First-principles data

Crystal & Symmetry & System & Functional & Remark & Result \\
\hline
Cs2AgBiBr6 double perovskite & - & -1.2% biaxial strain in the (001) plane & PET-OMat-S (machine-learned potential) & - & strain energy 0.944 meV/atom; average in-plane stress (σxx + σyy)/2 (tensile > 0) -0.368 GPa \\
Mn3Ni5 & Cmmm & +2% uniaxial strain along [010] & PET-OMat-S (machine-learned potential) & - & strain energy 1.650 meV/atom; uniaxial stress (tension positive) 2.384 GPa \\
argyrodite Li6PO5Br & - & +1.5% biaxial strain in the (001) plane, other dimensions held & r2SCAN & - & strain energy 1.574 meV/atom; average in-plane stress (σxx + σyy)/2 (tensile > 0) 2.129 GPa \\
Mg-Zn compound Mg7Zn & No. 187 & +0.5% uniaxial strain along [1-100] & BEEF-vdW & - & strain energy 0.061 meV/atom; uniaxial stress (tension positive) 0.319 GPa \\
lead cadmium tin sulfide (Pb2CdSnS4) & No. 99 & +1.5% biaxial strain in the (001) plane & PET-OMat-S (machine-learned potential) & - & strain energy 4.218 meV/atom; average in-plane stress (σxx + σyy)/2 (tensile > 0) 1.718 GPa \\
cubic ScN & - & -0.75% biaxial strain in the (110) plane & r2SCAN & - & strain energy 2.014 meV/atom; average in-plane stress (σxx + σyy)/2 (tensile > 0) -3.831 GPa \\
Mg3BN3 & P4/mmm & -2% biaxial strain in the (001) plane & MACE-MPA-0 (machine-learned potential) & - & strain energy 5.670 meV/atom; average in-plane stress (σxx + σyy)/2 (tensile > 0) -4.345 GPa \\
Ge2TeS3 & C2 & -0.5% uniaxial strain along [010] & PET-OMat-S+D3(BJ) (machine-learned potential) & - & strain energy 0.046 meV/atom; uniaxial stress (tension positive) -0.114 GPa \\
hafnium germanide (Hf2Ge) & No. 140 & +3% uniaxial strain along [110] & PBEsol & doubtful & strain energy 10.76 meV/atom \\
Ta-Co-Al compound Ta2Co2Al & No. 127 & +3% biaxial strain in the (001) plane & PET-OMat-S (machine-learned potential) & - & strain energy 21.32 meV/atom; average in-plane stress (σxx + σyy)/2 (tensile > 0) 7.529 GPa \\
manganese boride (MnB) & No. 63 & +0.8% biaxial strain in the (010) plane & PET-OMat-S (machine-learned potential) & - & strain energy 1.938 meV/atom; average in-plane stress (σxx + σyy)/2 (tensile > 0) 4.390 GPa \\
Ti5C2N3 & No. 71 & -1.5% biaxial strain in the (001) plane & SevenNet-0 (machine-learned potential) & - & strain energy 7.432 meV/atom; average in-plane stress (σxx + σyy)/2 (tensile > 0) -8.193 GPa \\
InSbSSe2 & No. 156 & -1% uniaxial strain along [11-20] & LDA & - & strain energy 0.610 meV/atom; uniaxial stress (tension positive) -0.748 GPa; orientationally averaged effective hole mass (harmonic average) 0.467 mₑ \\
cobalt platinum palladium silicide (CoPtPd2Si5) & No. 156 & +3% uniaxial strain along [0001] & PET-MAD-S 1.6 (machine-learned potential) & - & strain energy 4.934 meV/atom; uniaxial stress (tension positive) 3.397 GPa \\
Ni-Cu-Al compound NiCuAl2 & No. 123 & -1% biaxial strain in the (001) plane & PET-OMAD-S (machine-learned potential) & - & strain energy 0.595 meV/atom; average in-plane stress (σxx + σyy)/2 (tensile > 0) -0.746 GPa \\
Rb3KCu2Sb2 & Pm & -3.6% uniaxial strain along [100], other dimensions held & r2SCAN & - & strain energy 4.352 meV/atom; uniaxial stress (tension positive) -1.076 GPa \\
TaAs & I41md & -2% uniaxial strain along [100] & optPBE-vdW & - & strain energy 3.659 meV/atom; uniaxial stress (tension positive) -3.600 GPa \\
CdHg4Se3STe & No. 20 & -1% biaxial strain in the (010) plane & HSEsol & - & strain energy 0.839 meV/atom; average in-plane stress (σxx + σyy)/2 (tensile > 0) -0.455 GPa \\
AlInBi4Se8 & P2/m & -1% uniaxial strain along [100] & CHGNet 0.3.0 (machine-learned potential) & - & strain energy 0.165 meV/atom; uniaxial stress (tension positive) -0.203 GPa \\
TiSi2O6 & No. 5 & +3.6% shear strain between [001] and [010] & rigid-ion Morse (force field) & - & strain energy 1.673 meV/atom; shear stress τ 1.042 GPa \\
PdSe2 & Pa-3 & +2% uniaxial strain along [010], other dimensions held & MACE-MPA-0 (machine-learned potential) & - & strain energy 2.079 meV/atom; uniaxial stress (tension positive) 1.523 GPa \\
B20 MnSi & No. 198 & +1% uniaxial strain along [001] & MACE-MPA-0 (machine-learned potential) & - & strain energy 1.097 meV/atom; uniaxial stress (tension positive) 2.963 GPa \\
Sc2HfNiCu2Al3 & No. 38 & +3.6% biaxial strain in the (001) plane & PET-OMat-S (machine-learned potential) & - & strain energy 20.86 meV/atom; average in-plane stress (σxx + σyy)/2 (tensile > 0) 5.307 GPa \\
Mo-Pt compound MoPt2 & No. 71 & +2% biaxial strain in the (010) plane & MEAM (force field) & - & strain energy 12.22 meV/atom; average in-plane stress (σxx + σyy)/2 (tensile > 0) 6.523 GPa \\